formula  system  functional  remark  HfF₃O exit angle relative to the normal as it clears the surface [degrees]  lateral center-of-mass kinetic energy of HfF₃O upon detachment from the surface [eV]  ro-vibrational KE of HfF₃O upon detachment from the surface [eV]  slab KE as the HfF₃O fragment clears the surface [eV]  largest slab-atom displacement at the moment the ejected HfF₃O comes clear [angstrom]
initially bare amorphous HfO2, then modified (O replaced by 2 F: 10.0 per nm²)  recoil ejection of HfF from the surface, kick along the outward normal to the group HfF as a whole with ligands that it shared with its neighbours, which has 3 Hf-O, 2 Hf-F and 1 F-Hf bonds to the surface and whose Hf lies 3.39 Å below the highest atom, 1.19 nm² cell at 0 K, one trajectory after a recoil of 18.36 eV  r2SCAN molecular dynamics  may be off, as the trajectory didn't conserve energy well; a learned potential made the glass  13  0.13  1.52  2.42  2.68